Computed values

gas-phase reaction BMe2(NHtBu) → BMe2 + NHtBu by a collision-limit estimate on PBE0-D3(BJ) (remark: not checked against measurements) → upper bound on log10(k∞/s⁻¹) at 200 °C -37.0, upper bound on log10(k∞/s⁻¹) at 300 °C -26.9, upper bound on log10(k∞/s⁻¹) at 400 °C -19.9
gas-phase reaction Zr(N(CH3)2)4 + cyclo[NHSiH2NHSiH2] → Zr(NHSiH2NHSiH2N(CH3)2)(N(CH3)2)3, second reactant: a molecular model of a silazane ring of two Si; surface modeled: silicon nitride by r2SCAN-D4//ωB97X-D3(BJ) (remark: not checked against measurements; the new group bends back onto the metal, which a surface may not allow; a structure keeps a stray imaginary mode) → reaction enthalpy ΔH$_r$ (298 K) -128.6 kJ/mol
Mg interstitial in a-Al$_3$O$_3$N, q = +2, mean over supercells by PBEsol on r2SCAN geometries (remark: not checked against measurements; a learned potential made the glass; a lower path may be missing) → effective migration barrier over 10 Å, measured from the lowest site 2.38 eV
gas-phase reaction GaMe2Br → GaMeBr + Me by a collision-limit estimate on CCSD(T)//PBE0-D3(BJ) (remark: not checked against measurements) → upper bound on log10(k∞/s⁻¹) at 200 °C -16.4, upper bound on log10(k∞/s⁻¹) at 300 °C -10.3, upper bound on log10(k∞/s⁻¹) at 400 °C -6.0
gaseous SnMe3(NEt2), name: (diethylamido)trimethyltin by ωB97M-V without VV10//ωB97X-D3(BJ) (remark: not checked against measurements) → α$_{iso}$ (static, electronic) 20.2 Å3
splitting of Al(CH$_3$)$_2$Br* into co-products Al(CH$_3$)Br* and CH$_3$* on the (321) face of molybdenum by harmonic transition-state theory on r2SCAN+rVV10//rev-vdW-DF2 (remark: the same calculation in rev-vdW-DF2 missed its lab check on barriers; the saddle is mainly another motion than the bond's breaking; further bonds break past the saddle) → base-10 logarithm of the forward reaction rate constant in s⁻¹ at 200 °C 12.1, base-10 logarithm of the forward reaction rate constant in s⁻¹ at 300 °C 12.3, base-10 logarithm of the forward reaction rate constant in s⁻¹ at 400 °C 12.4, base-10 logarithm of the per-site reverse rate constant in s⁻¹ at 300 °C and unit coverages 6.5, log10 of the reaction probability per incident gas molecule at 300 °C 0.0
clean (111) surface of rhodium, S atom (bonded to 3 Rh of the surface) of adsorbed atomic S, at a coverage of 1.01/nm² by r2SCAN+rVV10 → closest S–Rh contact distance to the surface 2.24 Å, distance from S to the farthest surface Rh atom bonded to it 2.25 Å, vertical position with respect to the top non-H surface atom prior to adsorption 1.7 Å
amorphous ternary oxide containing gallium and zinc in a mole ratio of 5 to 1, Ga atom (neighbours O at 1.79, 1.87, 1.87, 2.03 and 2.22 Å; nearest metal Ga at 3.11 Å), quenched, defect-free, sample ID 1 by LAK ΔSCF on r2SCAN geometries (remark: not checked against measurements; a learned potential made the glass) → Ga 2p binding energy relative to the average for gallium in the defect-free film -0.41 eV
single Ti atom adsorbed on a free-standing β-arsenene monolayer by HSE06 → thermodynamically stable charge state with the Fermi level at mid-gap 0.00 e, most positive stable charge state 1 e, minimum stable charge state -1 e
gaseous BF3(C2H4) by PBE0-D3(BJ) → R(B-F), central atom-ligand 1.314 Å, R(B-C), central atom-ligand 3.020 Å, IAO partial charge of the central B atom 1.04 e, net atomic charge of the central boron atom by Bader partitioning 2.48 e
NH$_2$ on the (0001) surface of θ-TaN with a full NH layer in the positions of the next N, intact molecule, surface coverage 1.12 nm^-2 by r2SCAN+rVV10 (remark: the program warned about an electronic state; an idealized termination; at best metastable, as a reacted form is lower in r2SCAN+rVV10; a bond of the surface opens) → adsorbate charge state from Bader charge analysis (net charge, electron gain negative) -0.01 e, ΔWF on adsorption -0.10 eV, absolute Hirshfeld spin moment of the adsorbate 0.00 μB
As on Ga's site near the interface of Al2O3 on As-terminated In0.5Ga0.5As(001), 8.4 Å into the In0.5Ga0.5As from interface 2, the lower As-terminated (001) face of In0.5Ga0.5As against Al2O3, at a site bonded to 4 As by TASK (remark: one site in one model; the same calculation in HSE06 missed its lab check) → effective electron correlation energy, U_eff, of the defect in charge state +1 0.32 eV